MoWO$_{6}$ in P4/mmm, P4/mmm order with 33% unlike pairs; DFT (PBEsol); volume: 14 Å³ per atom